Simulation summary

Within GGA-PBEsol, polar orthorhombic (Pca21) ZrO2 with Al on 6.25% of the cation sites and compensating vacancies on 1.56% of the O sites ((111) film at -1% biaxial strain, one quasi-random Zr30Al2O63 cell, single domain, axis 1 the long one and 3 along the polarization as counted from fluorite) (remark: not checked against measurements) is found to have a piezoelectric constant e31 of -0.10 C/m², a piezoelectric constant e32 of -2.92 C/m², a piezoelectric constant e15 of 0.19 C/m² and a piezoelectric constant e24 of 1.09 C/m².